DFT (r2SCAN) gives ZrGeSi (Cmcm) a lowest intraband plasma frequency over all polarization directions of 2.43 eV, a largest principal plasma frequency of 4.39 eV, a ρ × λ of 25.3 10⁻¹⁶ Ω m², a resistivity times electron mean free path along the axis where the product is smallest of 19.3 10⁻¹⁶ Ω m², a ρλ along the worst axis of 48.2 10⁻¹⁶ Ω m² and an rms electron velocity at the Fermi level of 6.95 10⁵ m/s.
r²SCAN+rVV10 gives Na3Sn4S8 (P2/m) a lowest intraband plasma frequency over all polarization directions of 0.64 eV, a ρ × λ of 70.8 10⁻¹⁶ Ω m² and a ρλ along the worst axis of 375.5 10⁻¹⁶ Ω m².
DFT (r2SCAN) gives TlTi$_{2}$C MAX phase a lowest intraband plasma frequency over all polarization directions of 1.69 eV, a largest principal plasma frequency of 4.19 eV, a plasma energy along the a direction of 4.19 eV, a plasma energy along the b direction of 4.19 eV, a c-axis plasma frequency of 1.69 eV and an rms electron velocity at the Fermi level of 5.17 10⁵ m/s.
DFT (r2SCAN) predicts that Hf2CoIn (P4/mmm) has a lowest intraband plasma frequency over all polarization directions of 3.73 eV, a largest principal plasma frequency of 4.26 eV, a plasma energy along the a direction of 3.73 eV, a plasma energy along the b direction of 3.73 eV, a c-axis plasma frequency of 4.26 eV and an rms electron velocity at the Fermi level of 4.28 10⁵ m/s.
DFT (r2SCAN) predicts that Sc2SbS (Pnma) has a lowest intraband plasma frequency over all polarization directions of 1.48 eV, a largest principal plasma frequency of 2.55 eV, a plasma energy along the a direction of 2.55 eV, a plasma energy along the b direction of 2.55 eV, a c-axis plasma frequency of 1.48 eV and an rms electron velocity at the Fermi level of 3.47 10⁵ m/s.
r²SCAN+rVV10 predicts that Ti2NiB2 (Cmmm) has a lowest intraband plasma frequency over all polarization directions of 2.66 eV, a largest principal plasma frequency of 4.93 eV, a plasma energy along the a direction of 4.93 eV, a plasma energy along the b direction of 2.66 eV, a c-axis plasma frequency of 4.42 eV and an rms electron velocity at the Fermi level of 3.56 10⁵ m/s.
DFT (r2SCAN) predicts that Y$_{3}$RuGe$_{2}$ (yttrium ruthenium germanide) (Pnma, orthorhombic) has a lowest intraband plasma frequency over all polarization directions of 0.80 eV, a largest principal plasma frequency of 2.26 eV, a plasma energy along the a direction of 0.92 eV, a plasma energy along the b direction of 2.26 eV, a c-axis plasma frequency of 0.80 eV and an rms electron velocity at the Fermi level of 1.77 10⁵ m/s.
DFT (r2SCAN) predicts that Sc$_{4}$SeS$_{2}$ (R$\bar{3}$m, rhombohedral) has a lowest intraband plasma frequency over all polarization directions of 1.15 eV, a largest principal plasma frequency of 1.65 eV, a plasma energy along the a direction of 1.65 eV, a plasma energy along the b direction of 1.65 eV, a c-axis plasma frequency of 1.15 eV and an rms electron velocity at the Fermi level of 1.95 10⁵ m/s.
DFT (r2SCAN) predicts that AlTi$_{4}$N$_{3}$ (aluminum titanium nitride) (P6$_{3}$/mmc, hexagonal) has a lowest intraband plasma frequency over all polarization directions of 1.66 eV, a largest principal plasma frequency of 1.79 eV, a plasma energy along the a direction of 1.66 eV, a plasma energy along the b direction of 1.66 eV, a c-axis plasma frequency of 1.79 eV and an rms electron velocity at the Fermi level of 2.99 10⁵ m/s.
DFT (r2SCAN) predicts that Nb2SnC MAX phase (P63/mmc) has a lowest intraband plasma frequency over all polarization directions of 3.80 eV, a largest principal plasma frequency of 6.08 eV, a plasma energy along the a direction of 6.08 eV, a plasma energy along the b direction of 6.08 eV, a c-axis plasma frequency of 3.80 eV and an rms electron velocity at the Fermi level of 6.66 10⁵ m/s.
DFT (r2SCAN) gives the Hg-Bi compound HgBi$_{2}$ (P$\bar{3}$m1, trigonal) a lowest intraband plasma frequency over all polarization directions of 3.53 eV, a largest principal plasma frequency of 4.05 eV, a plasma energy along the a direction of 3.53 eV, a plasma energy along the b direction of 3.53 eV, a c-axis plasma frequency of 4.05 eV and an rms electron velocity at the Fermi level of 8.49 10⁵ m/s.
DFT (r2SCAN) gives Ca$_{8}$Fe$_{3}$N$_{8}$ (calcium iron nitride) (C2/m, monoclinic) a lowest intraband plasma frequency over all polarization directions of 0.61 eV, a largest principal plasma frequency of 1.17 eV, a plasma energy along the a direction of 0.68 eV, a plasma energy along the b direction of 1.01 eV, a c-axis plasma frequency of 1.17 eV and an rms electron velocity at the Fermi level of 2.19 10⁵ m/s.
DFT (r2SCAN) predicts that the La-Rh-Sn compound La$_{2}$Rh$_{2}$Sn (P4/mbm, tetragonal) has a lowest intraband plasma frequency over all polarization directions of 3.31 eV, a largest principal plasma frequency of 3.75 eV, a plasma energy along the a direction of 3.31 eV, a plasma energy along the b direction of 3.31 eV, a c-axis plasma frequency of 3.75 eV and an rms electron velocity at the Fermi level of 4.35 10⁵ m/s.
DFT (r2SCAN) gives GaTi$_{4}$N$_{3}$ (gallium titanium nitride) (P6$_{3}$/mmc, hexagonal) a lowest intraband plasma frequency over all polarization directions of 1.72 eV, a largest principal plasma frequency of 1.82 eV, a plasma energy along the a direction of 1.72 eV, a plasma energy along the b direction of 1.72 eV, a c-axis plasma frequency of 1.82 eV and an rms electron velocity at the Fermi level of 2.88 10⁵ m/s.
DFT (r2SCAN) predicts that InHf$_{3}$N$_{2}$ (indium hafnium nitride) (P6$_{3}$/mmc, hexagonal) has a lowest intraband plasma frequency over all polarization directions of 2.78 eV, a largest principal plasma frequency of 3.05 eV, a plasma energy along the a direction of 3.05 eV, a plasma energy along the b direction of 3.05 eV, a c-axis plasma frequency of 2.78 eV and an rms electron velocity at the Fermi level of 3.61 10⁵ m/s.